Crystal	Case	Method	Remark	Result
V_O complex with 2 N replacing 2 neighboring O, near the a-Al₂O₃/a-InGaZnO₄ interface	5.1 Å into the amorphous Al2O3 from interface 1	hybrid DFT (HSE06)	one site in one model; the defect moves or rebonds away from this site	net spin moment of the cell at charge +1 1 μ_B; largest Hirshfeld-projected spin on any one atom, an N atom, charge state +1 0.71 μ_B
interstitial H atom in the vicinity of the a-SiO₂/a-InGaZnO₄ interface	0.6 Å into the amorphous InGaZnO4 from interface 2, bonded to 1 O at charge +1, bonded to 1 O at charge -1	hybrid DFT (HSE06)	one site in one model; the H stays a proton, with its electrons on the stack's own atoms; its depth differs with its charge	net spin moment of the cell at charge -1 0.00 μ_B; nearest-neighbor distance of the H atom, to O, charge state -1 0.996 Å; intrinsic atomic orbital charge, H atom, q = -1 0.36 e
interstitially incorporated C close to where the SiO₂ film meets the 4H-SiC(112̄0) substrate	2.2 Å into the amorphous SiO2 from interface 1, bonded to 1 O + 1 Si at charge +2, bonded to 1 O + 2 Si at charge -2	hybrid DFT (HSE06)	one site in one model	net spin moment of the cell at charge -1 1 μ_B; nearest-neighbor distance of the C atom, to O, charge state -1 1.315 Å; intrinsic atomic orbital charge, C atom, q = -1 -0.50 e; largest Hirshfeld-projected spin on any one atom, an C atom, charge state -1 0.42 μ_B
a-HfO₂/a-InGaZn₄O₇ interface with a nearby oxygen vacancy	4.0 Å into the amorphous InGaZn4O7 from interface 2, at a site bonded to 1 Ga + 2 Zn	hybrid DFT (HSE06)	one site in one model	net spin moment of the cell at charge 0 0.00 μ_B; shortest Ga-Zn internuclear distance across the vacancy with the defect in charge state 0 2.60 Å
nitrogen-incorporated SiO₂ on Si(001)	Si dangling bond (backed by three Si, a model of the Pb1 centre) near the interface, 0.6 Å into the Si from interface 2	hybrid DFT (HSE06)	one site in one model	net spin moment of the cell at charge +1 0.00 μ_B; shortest interatomic distance from the Si atom to a bonded neighbor, Si, charge state +1 2.279 Å; intrinsic atomic orbital charge, Si atom, q = +1 0.16 e
intralayer interstitial N in free-standing monolayer WS₂ (2H phase)	-	hybrid DFT (HSE06)	the same atoms are lower as another defect; such sites, shapes and spins missed their lab check	total spin magnetisation (q = -1) 0.0 μ_B; nearest-neighbour N–S distance in charge state -1 1.65 Å; Q_B(N) at q = -1 -1.43 e